Simulation summary

With LDA, we obtain for the TiCoNiZn (110) surface (space group F$\bar{4}$3m, no. 216) (t$_{film}$ = 4.1 Å) an E$_{vac}$ − E$_{F}$ of 4.51 eV.

Calculations on a (10-10) film of CrIr$_{5}$ (t$_{film}$ ≈ 12 Å, surface ∥ parent {11-20}_hex) with PBEsol yield an E$_{vac}$ − E$_{F}$ of 5.15 eV.

With PBEsol, we obtain for the HfRhCuAl (110) surface (space group F$\bar{4}$3m, no. 216) (t$_{film}$ = 6.6 Å) an E$_{vac}$ − E$_{F}$ of 4.10 eV.

With r²SCAN, we obtain for the SrCu$_{2}$In$_{5}$ (001) surface (space group C2/m, no. 12) (t$_{film}$ = 8.1 Å) an E$_{vac}$ − E$_{F}$ of 4.17 eV.

With HSE03, we obtain for the LaAuGaAl$_{2}$ (100) surface (space group Imm2, no. 44) (t$_{film}$ = 8.6 Å) an E$_{vac}$ − E$_{F}$ of 4.05 eV.

Calculations on the Y$_{2}$ScGa$_{6}$ (10$\bar{1}$0) surface (space group P6/mmm, no. 191) (t$_{film}$ = 6.3 Å) with HSE06 yield an E$_{vac}$ − E$_{F}$ of 4.37 eV.

With r²SCAN, we obtain for the (001) surface of Ca6Pt5Au (space group Immm) (7.3 Å film) an E$_{vac}$ − E$_{F}$ of 3.09 eV.

With r2SCAN+SOC, we obtain for the Zr$_{4}$AuGa (101) surface (space group P4/mcc, no. 124) (t$_{film}$ = 6.3 Å) an E$_{vac}$ − E$_{F}$ of 3.67 eV.

Calculations on the (11-20) surface of Nb4NiInC2 (space group P-6m2) (7.8 Å film) with r²SCAN yield an E$_{vac}$ − E$_{F}$ of 3.56 eV.

With HISS, we obtain for the SrMg$_{2}$Rh$_{2}$ (100) surface (space group P4/mbm, no. 127) (t$_{film}$ = 11.6 Å) an E$_{vac}$ − E$_{F}$ of 3.76 eV.

Calculations on the SrY$_{3}$In$_{2}$ (110) surface (space group Pmc2$_{1}$, no. 26) (t$_{film}$ = 9.3 Å) with HSE06 yield an E$_{vac}$ − E$_{F}$ of 3.35 eV.

Calculations on the MgZrSb (001) surface (space group I4/mmm, no. 139) (t$_{film}$ = 22.1 Å) with r²SCAN yield an E$_{vac}$ − E$_{F}$ of 3.49 eV.

With HSE06, we obtain for a (001) film of Ni$_{3}$Bi$_{2}$Te$_{2}$ (film thickness ~12 Å, plane indexed on the ordered lattice) an E$_{vac}$ − E$_{F}$ of 4.40 eV.

With HSE06, we obtain for the ScRhAu$_{2}$ (100) surface (space group I$\bar{4}$m2, no. 119) (t$_{film}$ = 6.1 Å) an E$_{vac}$ − E$_{F}$ of 4.14 eV.

Calculations on the V$_{10}$Co (110) surface (space group C2/m, no. 12) (t$_{film}$ = 7.7 Å) with r2SCAN+rVV10 yield an E$_{vac}$ − E$_{F}$ of 4.13 eV.

Calculations on the CrGeO$_{4}$ (100) surface (space group I4$_{1}$md, no. 109) (t$_{film}$ = 9.3 Å) with r²SCAN yield an E$_{vac}$ − E$_{F}$ of 6.21 eV.